DFT results

[DFT-HSE06] InSb-I, neutral antimony vacancy (V_Sb), 32-atom cell (remark: doubtful): total spin magnetic moment of the cell = 1 μ_B
[DFT-PBEsol] ordered Ga₀.₅Al₁.₅O₃ (R3, No. 146), germanium at the gallium position (Ge_Ga), 1 in 4: energy of substitution = 2.86 eV
[r2SCAN+D3(BJ)] 1T-HfS₂ (P-3m1, No. 164), two-dimensional structure, 3 layers: avg. NN distance r_NN = 2.535 angstrom, thickness between the outermost atoms = 14.64 angstrom, average layer-to-layer distance = 5.888 angstrom
[DFT-PBEsol] HfSnS₄ (hafnium tin sulfide) (Imma, No. 74), (110) face, 10.3 Å film: surface formation energy = 0.43 J/m²